Relaxed structures from a DFT study of Te on Sb's site at the Sb core of the 90° Shockley partial in GaSb (F-43m)

They can include metastable forms and reference structures, such as a clean host or a free molecule. Learned potentials proposed many of the starting structures, and made any amorphous part.

The defect in the dipole's cell (Ga288Sb287Te, charge -2, net moment 1 μB), relaxed in r2SCAN:
576
Lattice="21.2393 -21.3152 0.0118 23.7565 21.3152 -0.032 0 0 17.3492" pbc="T T T"
Sb 22.117 -18.21 0.015
Ga 24.591 -17.31 0.014
Sb 16.963 -14.653 0.01
Sb 24.485 -14.654 0.011
Ga 19.472 -13.76 0.015
Ga 26.95 -13.718 0.005
Sb 11.874 -11.121 0.017
Sb 19.439 -11.096 0.012
Sb 26.915 -11.078 0.003
Ga 21.948 -10.211 0.009
Sb 21.98 -7.552 0.013
Sb 29.417 -7.568 0
Ga 16.978 -6.654 0.004
Ga 24.486 -6.656 0.008
Ga 31.904 -6.707 0.019
Ga 9.304 -6.626 0.016
Sb 31.927 -4.073 0.013
Sb 9.214 -3.96 0.019
Sb 17.101 -3.991 0
Sb 24.6 -4.001 0.015
Ga 4.152 -3.105 0.016
Ga 19.653 -3.114 0.007
Ga 27.105 -3.095 0.003
Sb 20.006 -0.467 0.009
Sb 27.431 -0.451 -0.003
Sb 41.358 -0.471 -0.019
Ga 1.248 0.447 0.038
Ga 22.522 0.45 -0.002
Sb 30.413 3.039 -0.007
Sb 38.328 3.032 0.001
Sb 22.852 3.098 0.005
Sb 15.515 3.234 0.003
Ga 33.024 3.848 0.024
Ga 25.381 3.999 0.005
Ga 40.819 3.999 -0.012
Ga 17.994 4.051 0.005
Sb 33.083 6.559 0
Sb 18.066 6.684 0.002
Sb 25.5 6.659 0.002
Ga 28.023 7.542 0.007
Ga 35.612 7.49 -0.012
Ga 20.55 7.565 -0.003
Sb 20.574 10.212 -0.005
Sb 28.062 10.207 -0.002
Ga 15.609 11.055 0.006
Ga 23.062 11.107 -0.01
Ga 30.581 11.088 0.004
Sb 15.582 13.688 0.029
Sb 23.025 13.761 -0.016
Sb 30.556 13.76 -0.009
Ga 18.048 14.596 -0.021
Ga 25.516 14.655 -0.015
Sb 25.414 17.311 -0.023
Ga 20.398 18.184 -0.019
Ga 34.415 -3.286 0.125
Sb 3.788 -0.448 0.102
Ga 8.604 0.43 0.079
Ga 14.943 0.675 0.348
Sb 34.881 -0.719 0.52
Ga 12.657 0.664 1.346
Sb 13.226 -3.865 2.005
Sb 37.516 -0.599 2.031
Sb 11.875 3.156 2.027
Sb 30.626 -11.093 2.145
Ga 13.171 -6.556 2.095
Ga 15.855 -3.05 2.147
Sb 31.004 -0.469 2.128
Ga 42.539 0.461 2.142
Ga 7.029 4.056 2.124
Ga 14.285 4.15 2.135
Ga 9.415 7.596 2.099
Sb 21.661 17.285 2.142
Ga 24.127 18.192 2.144
Sb 18.38 -18.204 2.176
Ga 20.866 -17.3 2.183
Sb 20.748 -14.646 2.178
Sb 28.189 -14.62 2.156
Ga 15.645 -13.811 2.18
Ga 23.24 -13.758 2.176
Sb 15.646 -11.119 2.172
Sb 23.199 -11.102 2.175
Ga 33.127 -10.276 2.159
Ga 10.62 -10.175 2.188
Ga 18.169 -10.216 2.183
Ga 25.688 -10.2 2.176
Sb 33.116 -7.655 2.163
Sb 10.634 -7.474 2.179
Sb 18.207 -7.542 2.191
Sb 25.713 -7.549 2.176
Ga 35.593 -6.806 2.239
Ga 20.736 -6.663 2.184
Ga 28.207 -6.662 2.167
Sb 5.46 -3.971 2.194
Sb 20.858 -4 2.195
Sb 28.3 -4.01 2.17
Ga 38.009 -3.191 2.156
Ga 23.384 -3.098 2.182
Ga 30.796 -3.13 2.187
Ga 7.966 -3.022 2.232
Sb 16.407 -0.434 2.248
Sb 23.684 -0.445 2.193
Ga 18.9 0.439 2.209
Ga 26.22 0.46 2.159
Sb 34.271 2.97 2.236
Sb 4.595 3.1 2.172
Sb 19.147 3.095 2.175
Sb 26.62 3.104 2.175
Ga 36.924 3.828 2.162
Ga 21.643 3.996 2.177
Ga 29.196 3.965 2.174
Sb 36.875 6.545 2.153
Sb 29.287 6.639 2.172
Sb 21.762 6.653 2.168
Sb 14.35 6.761 2.167
Ga 31.839 7.484 2.184
Ga 16.847 7.561 2.169
Ga 24.262 7.557 2.169
Sb 16.855 10.193 2.171
Sb 24.305 10.217 2.163
Sb 31.867 10.185 2.168
Ga 19.331 11.09 2.163
Ga 26.81 11.114 2.164
Sb 19.292 13.735 2.155
Sb 26.789 13.777 2.158
Ga 21.766 14.635 2.153
Ga 29.298 14.679 2.163
Sb 23.799 20.851 2.157
Sb 35.584 -4.187 2.294
Ga 5.094 0.457 2.254
Sb 7.684 -0.357 2.418
Ga 33.498 0.397 2.463
Sb 12.668 -0.382 3.876
Ga 12.079 -2.978 4.229
Ga 38.783 0.435 4.17
Ga 10.67 4.111 4.226
Sb 16.972 -14.656 4.342
Sb 24.48 -14.656 4.346
Ga 19.48 -13.764 4.346
Ga 26.957 -13.764 4.339
Sb 19.446 -11.102 4.345
Sb 26.907 -11.118 4.339
Ga 14.389 -10.168 4.329
Ga 21.954 -10.216 4.344
Ga 29.389 -10.244 4.322
Sb 21.988 -7.558 4.345
Sb 29.382 -7.613 4.332
Sb 14.408 -7.472 4.305
Ga 31.881 -6.828 4.328
Ga 24.491 -6.655 4.343
Sb 31.881 -4.215 4.327
Sb 39.226 -4.063 4.33
Sb 24.607 -4.001 4.344
Ga 27.113 -3.104 4.338
Sb 27.379 -0.452 4.346
Sb 41.328 -0.466 4.283
Ga 29.887 0.416 4.321
Ga 1.26 0.456 4.334
Sb 15.432 3.101 4.281
Sb 22.859 3.102 4.347
Sb 38.331 3.074 4.315
Sb 8.204 3.228 4.328
Ga 17.922 3.976 4.336
Ga 25.387 4.007 4.34
Ga 40.838 3.999 4.307
Sb 18.037 6.629 4.333
Sb 10.655 6.739 4.252
Sb 25.511 6.671 4.336
Ga 20.524 7.53 4.335
Ga 35.623 7.495 4.327
Ga 13.128 7.604 4.336
Ga 28.036 7.563 4.332
Sb 13.121 10.224 4.338
Sb 20.56 10.183 4.327
Sb 28.086 10.236 4.329
Ga 15.624 11.032 4.349
Ga 23.047 11.09 4.331
Ga 30.612 11.136 4.328
Sb 23.015 13.745 4.323
Sb 30.622 13.827 4.324
Ga 18.059 14.608 4.33
Ga 25.504 14.64 4.324
Sb 25.392 17.295 4.317
Ga 20.427 18.195 4.31
Sb 22.125 -18.207 4.351
Ga 24.599 -17.306 4.353
Sb 11.878 -11.117 4.351
Ga 16.953 -6.613 4.358
Ga 9.388 -6.505 4.356
Sb 17.04 -3.94 4.37
Sb 9.415 -3.793 4.361
Ga 34.313 -3.302 4.449
Ga 4.12 -3.118 4.35
Ga 19.614 -3.091 4.36
Sb 3.769 -0.458 4.355
Sb 19.964 -0.443 4.443
Ga 15.152 0.427 4.398
Ga 22.505 0.453 4.391
Sb 30.425 3.049 4.365
Ga 33.053 3.87 4.417
Sb 33.089 6.573 4.382
Sb 15.611 13.655 4.368
Ga 8.794 0.662 4.694
Sb 33.847 -0.707 4.894
Ga 11.075 0.653 5.699
Sb 31.234 -0.639 6.329
Sb 37.752 -0.49 6.383
Sb 11.817 3.144 6.375
Ga 9.427 7.581 6.442
Sb 18.364 -18.209 6.516
Ga 20.857 -17.31 6.522
Sb 20.741 -14.652 6.52
Sb 28.187 -14.61 6.524
Ga 15.701 -13.752 6.508
Ga 23.236 -13.766 6.519
Sb 15.673 -11.079 6.495
Sb 23.192 -11.109 6.516
Sb 30.632 -11.098 6.487
Ga 10.622 -10.177 6.52
Ga 18.193 -10.201 6.511
Ga 25.681 -10.212 6.506
Ga 33.12 -10.241 6.517
Sb 25.703 -7.563 6.513
Sb 33.113 -7.618 6.521
Sb 10.633 -7.478 6.523
Sb 18.229 -7.538 6.508
Ga 35.607 -6.805 6.538
Ga 20.754 -6.66 6.513
Ga 28.198 -6.694 6.505
Ga 13.168 -6.559 6.495
Sb 28.268 -4.051 6.511
Sb 5.432 -4.006 6.509
Sb 20.877 -4.003 6.512
Sb 13.215 -3.866 6.486
Ga 30.758 -3.228 6.476
Ga 37.978 -3.156 6.478
Ga 7.926 -3.052 6.509
Ga 23.405 -3.101 6.516
Sb 23.74 -0.452 6.536
Ga 26.249 0.471 6.527
Ga 42.552 0.456 6.451
Sb 4.593 3.114 6.514
Sb 19.119 3.087 6.515
Sb 26.615 3.117 6.515
Ga 14.302 4.008 6.467
Ga 21.631 3.985 6.511
Ga 29.172 3.998 6.503
Ga 37.041 3.977 6.506
Ga 7.038 4.069 6.524
Sb 21.754 6.647 6.507
Sb 36.949 6.647 6.494
Sb 14.327 6.658 6.487
Sb 29.277 6.665 6.507
Ga 16.82 7.514 6.502
Ga 24.259 7.545 6.504
Ga 31.818 7.532 6.519
Sb 16.851 10.15 6.509
Sb 24.3 10.205 6.5
Sb 31.858 10.216 6.505
Ga 19.328 11.062 6.496
Ga 26.805 11.096 6.499
Sb 19.303 13.708 6.485
Sb 26.776 13.757 6.492
Ga 21.77 14.639 6.492
Ga 29.282 14.65 6.487
Sb 21.671 17.295 6.483
Ga 24.14 18.204 6.49
Sb 23.848 20.868 6.489
Sb 35.584 -4.18 6.566
Ga 15.807 -3.009 6.564
Sb 7.341 -0.435 6.616
Ga 18.666 0.447 6.603
Ga 4.862 0.451 6.563
Sb 34.522 3.042 6.576
Ga 35.296 0.467 6.74
Sb 16.063 -0.348 6.75
Sb 11.073 -0.412 8.207
Sb 14.444 -7.521 8.642
Sb 39.217 -4.092 8.63
Ga 11.71 -3.007 8.556
Sb 27.529 -0.453 8.636
Sb 41.401 -0.467 8.635
Ga 30.112 0.439 8.597
Ga 38.905 0.414 8.557
Sb 30.465 3.085 8.645
Ga 10.683 4.091 8.563
Sb 10.645 6.719 8.611
Ga 18.061 14.583 8.645
Ga 20.414 18.183 8.648
Sb 22.121 -18.208 8.695
Ga 24.594 -17.308 8.692
Sb 24.488 -14.651 8.687
Sb 16.971 -14.645 8.685
Ga 19.48 -13.755 8.69
Ga 26.954 -13.714 8.681
Sb 11.88 -11.106 8.693
Sb 19.444 -11.091 8.688
Sb 26.921 -11.073 8.679
Ga 14.403 -10.201 8.669
Ga 21.953 -10.206 8.686
Ga 29.412 -10.2 8.656
Sb 29.43 -7.557 8.674
Sb 21.987 -7.547 8.689
Ga 24.495 -6.652 8.686
Ga 31.924 -6.697 8.688
Ga 9.304 -6.625 8.692
Ga 16.982 -6.649 8.681
Sb 31.966 -4.052 8.678
Sb 9.213 -3.959 8.696
Sb 17.105 -3.988 8.677
Sb 24.615 -3.993 8.69
Ga 4.154 -3.105 8.696
Ga 19.658 -3.11 8.688
Ga 27.128 -3.095 8.683
Sb 20.015 -0.463 8.692
Ga 22.536 0.45 8.693
Ga 1.26 0.451 8.731
Sb 38.349 3.048 8.663
Sb 8.266 3.109 8.663
Sb 22.853 3.1 8.683
Sb 15.513 3.234 8.679
Ga 33.075 3.894 8.696
Ga 25.381 4.002 8.685
Ga 40.841 4.008 8.664
Ga 17.992 4.054 8.682
Sb 33.096 6.591 8.672
Sb 18.065 6.685 8.679
Sb 25.5 6.661 8.679
Ga 28.024 7.541 8.682
Ga 35.627 7.51 8.662
Ga 13.128 7.568 8.652
Ga 20.548 7.567 8.674
Sb 13.12 10.197 8.662
Sb 20.573 10.213 8.673
Sb 28.062 10.207 8.673
Ga 15.618 11.023 8.673
Ga 23.062 11.108 8.668
Ga 30.58 11.092 8.678
Sb 15.603 13.649 8.684
Sb 23.026 13.762 8.664
Sb 30.555 13.763 8.666
Ga 25.518 14.655 8.664
Sb 25.416 17.311 8.66
Ga 34.474 -3.286 8.772
Sb 3.795 -0.448 8.788
Ga 8.601 0.43 8.757
Ga 14.94 0.675 9.024
Sb 35.005 -0.696 9.116
Ga 12.654 0.664 10.021
Sb 37.595 -0.644 10.585
Sb 13.226 -3.865 10.681
Sb 11.873 3.156 10.703
Sb 28.189 -14.617 10.833
Sb 15.648 -11.116 10.847
Sb 30.624 -11.088 10.824
Ga 33.118 -10.261 10.842
Ga 28.22 -6.653 10.843
Ga 13.172 -6.554 10.771
Ga 38.01 -3.253 10.814
Ga 15.855 -3.049 10.823
Ga 26.319 0.448 10.843
Ga 42.516 0.462 10.83
Sb 26.638 3.101 10.843
Ga 36.933 3.831 10.828
Ga 7.03 4.059 10.801
Ga 14.284 4.15 10.811
Sb 36.88 6.549 10.825
Sb 29.295 6.632 10.841
Sb 21.761 6.656 10.844
Sb 14.35 6.76 10.844
Ga 9.415 7.6 10.776
Ga 16.847 7.561 10.848
Ga 24.262 7.558 10.846
Sb 24.304 10.218 10.84
Sb 31.867 10.193 10.841
Ga 19.329 11.093 10.841
Ga 26.81 11.113 10.84
Sb 19.289 13.739 10.836
Sb 26.789 13.776 10.836
Ga 21.764 14.638 10.831
Ga 29.297 14.678 10.84
Sb 21.654 17.289 10.822
Ga 24.122 18.194 10.823
Sb 23.783 20.853 10.84
Sb 18.38 -18.201 10.858
Ga 20.869 -17.298 10.863
Sb 20.749 -14.644 10.856
Ga 15.649 -13.809 10.854
Ga 23.242 -13.754 10.853
Sb 23.204 -11.098 10.851
Ga 10.622 -10.173 10.866
Ga 18.172 -10.214 10.859
Ga 25.694 -10.194 10.852
Sb 33.105 -7.634 10.853
Sb 10.635 -7.473 10.855
Sb 18.212 -7.539 10.867
Sb 25.724 -7.543 10.852
Ga 35.608 -6.872 10.883
Ga 20.742 -6.659 10.861
Sb 35.602 -4.264 10.921
Sb 5.46 -3.971 10.873
Sb 20.871 -3.996 10.87
Sb 28.32 -4 10.852
Ga 23.402 -3.093 10.861
Ga 30.824 -3.132 10.855
Ga 7.966 -3.023 10.91
Sb 31.067 -0.475 10.875
Sb 16.406 -0.433 10.922
Sb 23.749 -0.446 10.863
Ga 18.897 0.442 10.885
Ga 5.096 0.458 10.938
Sb 34.276 2.997 10.911
Sb 4.596 3.101 10.851
Sb 19.146 3.098 10.851
Ga 21.643 3.999 10.853
Ga 29.211 3.953 10.854
Ga 31.84 7.496 10.859
Sb 16.855 10.191 10.853
Ga 33.536 0.419 10.965
Sb 7.685 -0.357 11.098
Sb 12.667 -0.382 12.551
Ga 12.079 -2.978 12.904
Sb 41.24 -0.466 12.941
Ga 38.646 0.394 12.908
Ga 10.671 4.113 12.901
Sb 10.655 6.741 12.927
Sb 22.127 -18.204 13.03
Ga 24.602 -17.301 13.03
Sb 16.96 -14.668 13.019
Sb 24.485 -14.649 13.022
Ga 19.471 -13.77 13.022
Ga 26.962 -13.75 13.016
Sb 11.88 -11.123 13.026
Sb 19.444 -11.107 13.02
Sb 26.919 -11.101 13.016
Ga 14.389 -10.17 13.005
Ga 21.953 -10.216 13.02
Ga 29.4 -10.213 13
Sb 21.994 -7.557 13.02
Sb 29.407 -7.575 13.014
Sb 14.408 -7.474 12.98
Ga 31.896 -6.73 13.019
Ga 16.954 -6.614 13.032
Ga 24.499 -6.65 13.02
Ga 9.389 -6.506 13.033
Sb 39.204 -4.055 13.026
Sb 24.628 -3.996 13.021
Sb 17.043 -3.941 13.043
Sb 9.415 -3.794 13.036
Ga 4.116 -3.118 13.027
Ga 19.617 -3.091 13.031
Ga 27.138 -3.091 13.032
Te 34.765 -0.736 12.992
Sb 3.758 -0.458 13.033
Sb 27.484 -0.45 13.038
Ga 22.522 0.449 13.047
Ga 1.245 0.456 13.017
Sb 30.427 3.046 13.049
Sb 15.433 3.1 12.955
Sb 22.866 3.1 13.015
Sb 38.302 3.052 12.99
Sb 8.206 3.229 13.004
Ga 17.921 3.98 13.013
Ga 25.396 3.999 13.013
Ga 40.817 3.983 12.985
Sb 18.036 6.634 13.014
Sb 25.514 6.665 13.007
Ga 20.524 7.533 13.011
Ga 35.624 7.487 13.006
Ga 13.127 7.608 13.01
Ga 28.04 7.555 13.004
Sb 13.118 10.23 13.013
Sb 20.558 10.187 13.005
Sb 28.088 10.23 13.001
Ga 15.622 11.037 13.03
Ga 23.046 11.092 13.008
Ga 30.613 11.134 13.005
Sb 23.01 13.748 13.002
Sb 30.622 13.825 13
Ga 18.048 14.614 13.009
Ga 25.5 14.641 13
Sb 25.387 17.297 12.994
Ga 20.406 18.202 12.984
Sb 31.884 -4.097 13.055
Ga 34.371 -3.357 13.067
Sb 19.975 -0.444 13.106
Ga 15.151 0.427 13.071
Ga 33.023 3.883 13.089
Sb 33.088 6.581 13.051
Sb 15.602 13.66 13.053
Ga 30.042 0.385 13.178
Ga 8.798 0.664 13.371
Ga 11.077 0.655 14.375
Sb 11.819 3.145 15.049
Ga 42.481 0.443 15.127
Ga 14.304 4.009 15.14
Ga 9.428 7.585 15.116
Sb 18.351 -18.213 15.192
Ga 20.847 -17.313 15.195
Sb 20.737 -14.654 15.195
Sb 28.189 -14.607 15.198
Ga 15.677 -13.775 15.186
Ga 23.233 -13.763 15.193
Sb 15.662 -11.097 15.169
Sb 23.196 -11.104 15.191
Sb 30.633 -11.093 15.161
Ga 10.621 -10.182 15.195
Ga 18.184 -10.211 15.185
Ga 25.687 -10.198 15.181
Ga 33.116 -10.228 15.187
Sb 33.104 -7.602 15.196
Sb 10.633 -7.483 15.197
Sb 18.224 -7.546 15.181
Sb 25.719 -7.546 15.189
Ga 35.592 -6.776 15.219
Ga 20.749 -6.664 15.185
Ga 28.215 -6.651 15.185
Ga 13.167 -6.561 15.169
Sb 5.433 -4.007 15.183
Sb 20.876 -4.007 15.182
Sb 28.318 -4.005 15.201
Sb 13.215 -3.868 15.16
Ga 7.926 -3.052 15.182
Ga 23.404 -3.103 15.185
Ga 37.968 -3.121 15.18
Ga 15.808 -3.01 15.236
Ga 30.783 -3.026 15.215
Sb 23.739 -0.455 15.195
Sb 31.468 -0.487 15.225
Sb 37.625 -0.477 15.171
Ga 4.864 0.452 15.234
Ga 26.25 0.46 15.18
Sb 34.441 2.994 15.229
Sb 4.596 3.115 15.188
Sb 19.122 3.086 15.186
Sb 26.618 3.109 15.188
Ga 36.985 3.914 15.188
Ga 21.634 3.983 15.18
Ga 29.175 3.997 15.194
Ga 7.04 4.072 15.198
Sb 21.756 6.645 15.178
Sb 36.925 6.602 15.173
Sb 14.329 6.658 15.158
Sb 29.276 6.662 15.183
Ga 16.818 7.524 15.181
Ga 24.262 7.542 15.176
Ga 31.818 7.525 15.199
Sb 16.844 10.164 15.195
Sb 24.301 10.202 15.172
Sb 31.859 10.21 15.181
Ga 19.323 11.069 15.173
Ga 26.807 11.092 15.171
Sb 19.291 13.716 15.167
Sb 26.776 13.755 15.165
Ga 21.759 14.645 15.167
Ga 29.282 14.648 15.162
Sb 21.654 17.301 15.159
Ga 24.125 18.206 15.162
Sb 23.8 20.868 15.156
Sb 35.573 -4.149 15.263
Sb 7.342 -0.435 15.288
Ga 18.668 0.445 15.267
Sb 16.064 -0.349 15.42
Ga 34.982 0.361 15.435
Sb 11.075 -0.412 16.881
Ga 11.711 -3.007 17.229
Ga 29.978 0.383 17.196
Ga 10.685 4.093 17.236
Ga 14.396 -10.21 17.342
Ga 29.405 -10.207 17.33
Sb 14.441 -7.528 17.315
Sb 39.198 -4.08 17.326
Ga 38.847 0.389 17.327
Sb 8.268 3.11 17.336
Sb 10.647 6.72 17.283
Ga 13.13 7.568 17.321
Sb 13.122 10.196 17.326
